With TASK on r2SCAN geometries, we obtain for InGaZnO4 (R3m) doped with tungsten to 7.7×10²⁰ atoms/cm³ (6.25% of the gallium sites) (layered crystal, Ga and Zn never sharing a layer, neutral dopant supercell, cell not relaxed after doping (undoped r2SCAN lattice), 3m site, no spin-orbit) (remark: not checked against measurements; another form is close in energy, and other methods may prefer it) a Fermi level above the conduction band edge of 0.904 eV. With r2SCAN molecular dynamics, we obtain for the recoil ejection of HfF from the surface of originally bare monoclinic HfO2(-111) on which O has been replaced by 2 F at 1.5 per nm² (one trajectory at a recoil energy of 25.41 eV, collective outward-normal kick to HfF including bridging ligands, 6 Hf-O and 1 F-Hf surface bonds, Hf 1.93 Å below the highest atom, 1.31 nm² cell, 0 K, departing species defined as the kicked atoms and any ligands hanging on them, excluding any that split off) a magnetic moment within the departing fragment's atomic spheres (at 90.25 fs) of 0.00 μB, a magnetic moment within the departing fragment's atomic spheres (at 108.13 fs) of 0.00 μB, a magnetic moment within the departing fragment's atomic spheres (at 130.89 fs) of 0.00 μB, a magnetic moment within the departing fragment's atomic spheres (at 155.18 fs) of 0.00 μB, a magnetic moment within the departing fragment's atomic spheres (at 177.11 fs) of 0.02 μB and a magnetic moment within the departing fragment's atomic spheres (at 205.31 fs) of 0.03 μB. Calculations on the Al_Si–v_O pair in zircon-type ZrSiO4 (charge +2, spin 1/2, about C1 symmetry, nucleus: O with 1 Si at 1.62 Å and 2 Zr at 2.14 to 2.28 Å, 2.61 Å from the atom with the most spin) with r2SCAN on HSE06 geometries (remark: in a test radical the isotropic part was over 25% off the all-electron value) yield an isotropic ¹⁷O hyperfine coupling a of -12.2 MHz and an axial ¹⁷O hyperfine coupling b (A∥ = a + 2b) of -6.70 MHz. With rev-vdW-DF2, we obtain for SiI3 on Si-terminated h-MoSi2(10-11) (remark: the surface itself rearranges; an adsorbate has partly split) a shortest bond from adsorbate Si to surface Si of 2.43 Å, a shortest bond from adsorbate Si to surface Mo of 2.52 Å, a shortest bond from adsorbate I to surface Si of 2.62 Å, a shortest bond from adsorbate I to surface Mo of 2.91 Å and a longest I-Si bond length within the adsorbate of 3.09 Å. Calculations on the product complex of the vapor-phase ligand redistribution ReCl5 + SiH2I2 → ReCl4I + SiH2ClI (triplet spin state) with PBE0-D3(BJ)//ωB97X-D3(BJ) (remark: not checked against measurements; strong spin-orbit coupling is left out) yield an enthalpy at 298 K relative to the separated reactants of -43.4 kJ/mol. Calculations on the AbC BcA stacking configuration of the parallel MgCl2-on-PtSe2 bilayer (stacking listed bottom to top, anions in uppercase, layers strained to a common in-plane lattice constant) with rev-vdW-DF2 (remark: not checked against measurements) yield an electrostatic potential step (vacuum above minus below) of 153.5 mV, an interlayer shear mode of rigid layers of 16.9 cm-1 and an interlayer breathing mode of rigid layers of 34.3 cm-1. Calculations on the C_N–Mg_Al pair in aluminum nitride (charge 0, spin 1, about Cs symmetry, nucleus: Al with 3 N at 1.86 to 1.90 Å and 1 C at 1.95 Å, 1.95 Å from the atom with the most spin) with HSE06 (remark: the ground state is unsure) yield a quadrupole coupling eQVzz/h of ²⁷Al of 3.94 MHz, a field-gradient asymmetry η of 0.26, a net spin on the atom (in its Voronoi cell) of 0.007 electrons, a net s spin on the atom (in its PAW sphere) of -0.005 electrons, a net p spin on the atom (in its PAW sphere) of -0.008 electrons and a net d spin on the atom (in its PAW sphere) of 0.008 electrons. Calculations on the bound Br–vacancy pair, with the vacancy on the N site, in ditantalum nitride (P-31m, no. 162) (lowest-energy N site) with PBEsol on rescaled r2SCAN geometries (remark: not checked against measurements; the lowest interstitial has a host atom off its site, which may take a high barrier to reach; in the undisturbed crystal it would dissolve less, bind to vacancies more strongly and perhaps move faster; the small cell strains the interstitial, raising its energy) yield a log10 of the vacancies per host atom needed to trap half of the Br (100 °C) of -31.9, a log10 of the vacancies per host atom needed to trap half of the Br (400 °C) of -17.6 and a log10 of the vacancies per host atom needed to trap half of the Br (800 °C) of -10.9. With r2SCAN on HSE06 geometries, we obtain for Ca on Sn's site in rutile SnO2 (P42/mnm) (charge +1, spin 3/2, about Cs symmetry, nucleus: Sn with 6 O at 2.00 to 2.13 Å, 2.13 Å from the atom with the most spin) (remark: the ground state is unsure) a net spin on the atom (in its Voronoi cell) of -0.007 electrons. With r²SCAN, we obtain for Bi dissolved in copper dialuminide (I4/mcm, no. 140) (element-rich limits at μi = μi(pure element) or where a vacancy formation energy reaches zero, other compounds neglected) (remark: this method missed its lab check; this route is in doubt) an equilibrium activation energy of diffusion by Al vacancies, from its most stable site (Cu-rich) of 1.51 eV and an equilibrium activation energy of diffusion by Al vacancies, from its most stable site (Al-rich) of 1.75 eV. Calculations on a Hf atom (in Cl3Hf; bonded to 3 Cl, and to 2 O of the surface) of reacted HfCl4 (split into Cl3HHfO (with OH from the slab, on O) and Cl (on Ge)) on Ge(100)-(2×1) slab with one OH at the same end of every dimer in a row and one H at the opposite end (0.78 nm⁻² coverage) with r2SCAN on r2SCAN+rVV10 geometries (remark: other products may be lower) yield a Bader charge of Hf (ground state) of 2.46 e. With r2SCAN-D4//ωB97X-D3(BJ), we obtain for the gas-phase ion-pair formation e⁻ + SiF2(SMe) → SiF2⁻ + SMe⁺ (rearranged) + e⁻ (remark: not checked against measurements) a thermochemical threshold energy at 0 K of 9.40 eV. Calculations on the Cu_i defect in MgZn7Se8 (F-43m, no. 216) (alloy with ordered site occupancies) with DD-RSH-CAM yield a distance from the Cu atom to its nearest neighbour, Se (charge +1) of 2.45 Å. Calculations on a C atom (bonded to 2 H, N and C) of intact adsorbed BuNH2 on hydroxylated (-111) face of monoclinic-phase ZrO2 bearing 4.5 bridging OH groups per square nanometer (0.75 nm⁻² coverage) with r2SCAN+rVV10 (remark: a bond of the surface opens) yield a shortest bond length C-H of 1.09 Å, a longest bond length C-H of 1.10 Å, a bond length C-N of 1.48 Å, a bond length C-C of 1.52 Å and a height above the adsorbate-free surface's top heavy atom of 1.9 Å. Calculations on an α-In2Se3-type monolayer of In2S2Se (S-In-S-In-Se from the bottom) (relative to the polar form with its fourfold metal at the bottom, AbCaB form (both metals sixfold, middle anion centred), own relaxed lattice) with PBEsol (remark: not checked against measurements) yield an energy relative to the polar form of 41.70 meV per 5-atom cell. Calculations on the aqueous oxidation of the Si-Si bond of SiF3-SiH3 (a cluster model of silicon) by HO2⁻ (3 further explicit waters, etchant at 1 mol/L, multistep oxidation) with PBE0-D3(BJ)/SMD//B3LYP-D4 (remark: this method missed its lab check; in ωB97M-V/SMD it lies below a neighboring minimum, so is no barrier from that side) yield a Gibbs energy of the third transition state relative to the separated reactants (Si-O breaks, 25 °C) of -26.7 kJ/mol. With binary-encounter-Bethe (BEB) theory on G0W0 levels//ωB97X-D3(BJ), we obtain for gaseous SnMe3(CF3) (name: trimethyl(trifluoromethyl)tin) (remark: not checked against measurements) an electron-impact ionization rate coefficient (Maxwellian electrons, kT = 2 eV) of 2.6e-16 m³/s, an electron-impact ionization rate coefficient (Maxwellian electrons, kT = 3 eV) of 2.5e-15 m³/s, an electron-impact ionization rate coefficient (Maxwellian electrons, kT = 5 eV) of 1.9e-14 m³/s and an electron-impact ionization rate coefficient (Maxwellian electrons, kT = 10 eV) of 1.1e-13 m³/s. With rev-vdW-DF2, we obtain for a single Ti atom adsorbed on a free-standing 2H-MoS2 monolayer at +2% biaxial strain (remark: not checked against measurements) a binding energy of the free neutral atom to the sheet (positive if bound) of 3.71 eV. With r2SCAN with half a core hole, we obtain for an O atom (neighbours Ga at 1.82 Å (which has 4 O), Ga at 1.88 Å (4 O), In at 2.23 Å (6 O); 1.76 Å from the defect) at an O vacancy (charge +2; the missing O was bonded to 1 In and 2 Ga; nearest metals Ga at 1.9 Å, Ga at 2.3 Å, In at 2.5 Å, In at 3.0 Å and Ga at 3.2 Å) in amorphous indium gallium zinc oxide with an atomic ratio of In:Ga:Zn = 2:3:1 (remark: such values missed their lab check; a learned potential made the glass) a shift of the onset of the O K-edge absorption (relative to the same atom without the defect) of 0.26 eV and a shift of the centroid of the O K-edge absorption (relative to the same atom without the defect) of -0.39 eV. With PBEsol on HSE06 geometries, we obtain for Mg on Ga's site next to Mn on Ga's site in wurtzite GaN (P63mc) (charge 0, spin 3/2, about Cs symmetry, nucleus: Mg with 4 N at 2.02 to 2.12 Å, part of the defect, 3.18 Å from the atom with the most spin) (remark: the isotropic part lacks core polarization) an isotropic ²⁵Mg hyperfine coupling a of -0.66 MHz and an axial ²⁵Mg hyperfine coupling b (A∥ = a + 2b) of -0.14 MHz. With r2SCAN+rVV10, we obtain for the reaction Hf-O + H2S → Hf-SH + H-O of one molecule with one Hf-O bond in HfSiO4 (amorphous) (one representative 2.07 Å bond, the attacked hafnium having 6 O neighbours and the leaving O having 1 Si and 2 Hf neighbours at 100° and 141° from the bond, pre-reaction complex) (remark: a learned potential made the glass) a Bader charge of the attacked Hf of 2.67 e, a Bader charge of the leaving O of -1.44 e, a Bader charge of the molecule's S of 0.16 e and a Bader charge of the transferred H of -0.08 e. With RPBE//rev-vdW-DF2, we obtain for HfI4* + SiH3* → HfI3* + SiH3I* on Si-terminated HfSi(210), indexed in the b < c < a setting (remark: this method puts whole depositions too far uphill) a reaction energy (each species adsorbed separately) of 0.14 eV. With r²SCAN, we obtain for ferroelectric orthorhombic HfO2 (space group Pca21) with 3.12% of the anion sites occupied by S (no external stress, supercell composition Hf32O62S2) a mean static permittivity (at fixed strain) of 22.7, a static permittivity along the long axis a (at fixed strain) of 20.4, a static permittivity along b (at fixed strain) of 24.2 and a static permittivity along the polar axis c (at fixed strain) of 23.4. Calculations on Al-doped m-ZrO2 (P21/c, 6.25% cation substitution, 1.56% of O sites vacant for charge compensation, dopants filling successive cation planes normal to the polar-phase c axis) (no external stress, supercell composition Zr30Al2O63) with r2SCAN+rVV10 yield a mean Bader charge of Al of 2.58 e, a mean Bader charge of Zr of 2.68 e and a mean Bader charge of O of -1.36 e. With r²SCAN, we obtain for diffusion of interstitial In in cubic yttrium(III) oxide (path: the lowest for long-range travel, charge +3) (remark: a rival form or path lies close; not checked against measurements) a migration barrier at a hydrostatic volume change of -1.5% of 1.551 eV, a migration barrier at a hydrostatic volume change of +1.5% of 1.380 eV, a migration barrier at -2% biaxial strain in the (001) plane in the most favourable orientation of 1.355 eV, a migration barrier at +2% biaxial strain in the (001) plane in the most favourable orientation of 0.975 eV, a migration barrier at -1% strain under uniaxial stress along [110] in the most favourable orientation of 1.397 eV and a migration barrier at +1% strain under uniaxial stress along [110] in the most favourable orientation of 1.284 eV. With r2SCAN on r2SCAN+rVV10 geometries, we obtain for a C atom (in C14H20HfO; bonded to 3 C, and to Mo of the surface) of reacted Hf(MeCp)2Me(OMe) (rearranged) on clean Mo(110) surface (0.65 nm⁻² coverage) (remark: other products may be lower) a Bader charge of C (ground state) of -0.19 e, a Bader charge of C (with the core hole, counting its charge) of -1.19 e and an adsorbate's gain of Bader electrons with the core hole (which overstates the charge transfer) of 0.90. Calculations on Si/Ti-terminated Ti5Si3(0001) with O in a subsurface interstitial position (10.4 O/nm² adlayer (5 per cell), weakest-bound atom placed in its most stable position 2.15 to 4.3 Å beneath the surface, all others adsorbed) with rev-vdW-DF2 yield a largest displacement of a host atom (in the cell, from all its O atoms together) of 0.27 Å and a strain energy of the host lattice (in the cell, from all its O atoms together) of 0.69 eV. Calculations on the Be_Ga–S_As pair in CuAu-I ordered InGaAs2 (In and Ga in alternate (001) planes (the real alloy is mostly random), charge 0, atom: In with 3 As at 2.61 to 2.63 Å and 1 S at 2.64 Å, 2.6 Å from the defect) with HSE06 ΔSCF on r2SCAN geometries (remark: such values missed their lab check, which had only other elements; one k-point can split like atoms by about 0.3 eV) yield a core-level In 3d binding-energy shift (relative to the perfect crystal) of 0.38 eV. Calculations on a C atom (bonded to 3 H and O) of intact adsorbed MeOH on hydroxylated α-Al2O3(0001), with 5.1 terminal OH and 5.1 bridging OH per nm² (coverage 0.73 per nm²) with PBEsol ΔSCF on r2SCAN+rVV10 geometries (remark: a bond of the surface opens) yield a core-level C 1s binding energy (from the vacuum level of the adsorbate-free surface, calibrated to one measured line) of 292.84 eV. With HSE06, we obtain for C on O's site with added H near the interface of amorphous Al2O3 on bixbyite In2O3(001) (6.2 Å into the bixbyite In2O3 from interface 1) (remark: one site in one model; shallow levels aren't counted; the passivant doesn't stay bonded at the defect; includes a wider rearrangement of the stack; its depth differs with its charge) a stable charge with the Fermi level at the VBM of bixbyite In2O3 of 7 e and a stable charge with the Fermi level at the CBM of bixbyite In2O3 of -1 e. Calculations on an O vacancy with added 2 H near the interface of amorphous Al2O3 on amorphous SiO2 (0.5 Å into the amorphous SiO2 from interface 1) with HSE06 (remark: one site in one model; a metastable level; includes a wider rearrangement of the stack; this method missed its lab check) yield a transition level above valence band of amorphous Al2O3 (-1/-2) of 4.43 eV. Calculations on O outdiffusion at Rh(211) (stepped surface) (most weakly bound atom of a 5.6 atoms/nm² O adlayer (4 per cell), the rest remaining adsorbed, from its most stable site at a depth of 2.15–4.3 Å to its most stable subsurface site within 2.15 Å of the surface) with RPBE + harmonic transition-state theory on rescaled rev-vdW-DF2 geometries and vibrations (remark: not checked against measurements) yield a log10 of the rate constant in s⁻¹ (200 °C) of 2.2, a log10 of the rate constant in s⁻¹ (300 °C) of 4.2 and a log10 of the rate constant in s⁻¹ (400 °C) of 5.5.